According to r²SCAN+rVV10 with HSE06 band edges, Pbcn W2C(101) on R-3m LaSb5O12(10-11) (remark: this method failed a lab check: a barrier's change between two metals on one substrate) has an electron barrier of 1.49 eV and a hole barrier of 3.21 eV. According to r²SCAN+rVV10 with HSE06 band edges, TiAl(101)/Al2O3(01−12) (corundum type) has an electron barrier of 3.46 eV. According to r²SCAN+rVV10 with HSE06 band edges, a cubic RuAl(110) contact to cubic BeTe(110) (remark: this method failed a lab check: a barrier's change between two metals on one substrate) has an electron barrier of 1.27 eV and a hole barrier of 1.11 eV. At the r²SCAN+rVV10 with HSE06 band edges level, a tetragonal In(001) contact to cubic BaS(100), lattice match 2 (remark: this method failed a lab check: a barrier's change between two metals on one substrate) shows an electron barrier of 0.411 eV and a hole barrier of 2.65 eV. At the r²SCAN+rVV10 with HSE06 band edges level, a cubic NiAl(110) contact to hexagonal InGaO3(0001), lattice match 2 (remark: this method failed a lab check: a barrier's change between two metals on one substrate) shows an electron barrier of -0.357 eV and a hole barrier of 3.65 eV. According to r²SCAN+rVV10 with HSE06 band edges, a cubic Pt(100) contact to tetragonal LaOBr(001) (remark: this method failed a lab check: a barrier's change between two metals on one substrate) has an electron barrier of 2.01 eV and a hole barrier of 3.01 eV. At the r²SCAN+rVV10 with HSE06 band edges level, a trigonal Ta2N(10-10) contact to tetragonal ZrO2(001) (remark: this method failed a lab check: a barrier's change between two metals on one substrate) shows an electron barrier of 1.44 eV and a hole barrier of 4.25 eV. At the r²SCAN+rVV10 with HSE06 band edges level, Ir(001) on BaO-ended BaZrO3(001) (cubic perovskite structure) shows an electron barrier of 1.77 eV.